Compound  Space group  Case  Theory  Mean outward shift of the defect site's first shell of neighbours [Å]  Largest shift of a host atom [Å]
Al₄Ga₄N₇P  Cm, no. 8  neutral vacant N site (Vac_N) (site 7 of 7), 32 atoms/cell  r2SCAN  -0.011  0.220
PdRuLa₂  Fm3̄m, no. 225  neutral Pd on the La site (Pd_La), 32 atoms/cell  r2SCAN  0.026  0.258